Q: What does scalar-relativistic r2SCAN give for an isolated Ne⁰–Sb⁰ atom pair (lowest-energy electronic solution found, head-on encounter, energy as ECM) (remark: not checked against measurements)?
A: The internuclear separation at closest approach for E = 1000 eV is 0.500 Å and the internuclear separation at closest approach for E = 3000 eV is 0.3309 Å.

Task: estimate the scalar-relativistic r2SCAN result for an isolated V⁰–Pb⁰ atom pair (lowest-energy electronic solution found, head-on encounter, energy as ECM) (remark: not checked against measurements).
Answer: internuclear separation at closest approach for E = 300 eV 0.894 Å, internuclear separation at closest approach for E = 1000 eV 0.654 Å and internuclear separation at closest approach for E = 3000 eV 0.4684 Å

Q: What does scalar-relativistic Hartree-Fock give for an isolated Al⁰–Zn⁰ atom pair (lowest-energy electronic solution found, head-on encounter, energy as ECM) (remark: not checked against measurements)?
A: The internuclear separation at closest approach for E = 1000 eV is 0.4571 Å and the internuclear separation at closest approach for E = 3000 eV is 0.3034 Å.

Task: estimate the scalar-relativistic CCSD(T) result for an isolated Rb⁰–Cd⁰ atom pair (lowest-energy electronic solution found, head-on encounter, energy as ECM) (remark: not checked against measurements).
Answer: internuclear separation at closest approach for E = 1 eV 2.720 Å, internuclear separation at closest approach for E = 3 eV 2.307 Å, internuclear separation at closest approach for E = 10 eV 1.853 Å, internuclear separation at closest approach for E = 30 eV 1.505 Å, internuclear separation at closest approach for E = 100 eV 1.177 Å and internuclear separation at closest approach for E = 300 eV 0.924 Å

Q: What does scalar-relativistic CCSD(T) give for an isolated I⁰–Hf⁰ atom pair (lowest-energy electronic solution found, head-on encounter, energy as ECM) (remark: not checked against measurements; lacks spin-orbit coupling, which matters here)?
A: The internuclear separation at closest approach for E = 30 eV is 1.578 Å and the internuclear separation at closest approach for E = 100 eV is 1.270 Å.

Q: What does scalar-relativistic ωB97M-V give for an isolated pair of neutral Ar atoms (lowest electronic state found, head-on collision, by centre-of-mass energy) (remark: the same calculation in r2SCAN missed its lab check on noble gases' repulsion below 80 eV)?
A: The internuclear separation at closest approach for E = 1 eV is 2.430 Å, the internuclear separation at closest approach for E = 3 eV is 2.121 Å, the internuclear separation at closest approach for E = 10 eV is 1.751 Å, the internuclear separation at closest approach for E = 30 eV is 1.373 Å, the internuclear separation at closest approach for E = 100 eV is 0.988 Å and the internuclear separation at closest approach for E = 300 eV is 0.719 Å.

Q: What does scalar-relativistic r2SCAN give for an isolated Y⁰–Sb⁰ atom pair (lowest-energy electronic solution found, head-on encounter, energy as ECM) (remark: not checked against measurements)?
A: The internuclear separation at closest approach for E = 1 eV is 2.104 Å, the internuclear separation at closest approach for E = 3 eV is 2.011 Å, the internuclear separation at closest approach for E = 10 eV is 1.810 Å, the internuclear separation at closest approach for E = 30 eV is 1.544 Å, the internuclear separation at closest approach for E = 100 eV is 1.229 Å and the internuclear separation at closest approach for E = 300 eV is 0.949 Å.

Q: What does scalar-relativistic r2SCAN give for an isolated Co⁰–Pb⁰ atom pair (lowest-energy electronic solution found, head-on encounter, energy as ECM) (remark: not checked against measurements; r2SCAN's free Co atom has a configuration that isn't the lowest in CCSD(T); lacks spin-orbit coupling, which matters here)?
A: The internuclear separation at closest approach for E = 1 eV is 1.901 Å, the internuclear separation at closest approach for E = 3 eV is 1.813 Å, the internuclear separation at closest approach for E = 10 eV is 1.640 Å, the internuclear separation at closest approach for E = 30 eV is 1.414 Å and the internuclear separation at closest approach for E = 100 eV is 1.144 Å.